{"compound": "Al3 Ga1 In2 P6", "space_group": "C2", "method": "hybrid DFT (HSE06)", "theoretical widest band gap in the vicinity of the Fermi level [eV]": 2.250, "theoretical energy separation between the highest filled and lowest empty states [eV]": 2.250}
{"compound": "Br1 Cl2 Nb1 O1", "space_group": "C2", "system": "Te_Br defect, substitution level 1/6", "method": "r2SCAN+D3(BJ)-ATM", "theoretical widest band gap in the vicinity of the Fermi level [eV]": 0.638, "theoretical energy separation between the highest filled and lowest empty states [eV]": 0.638}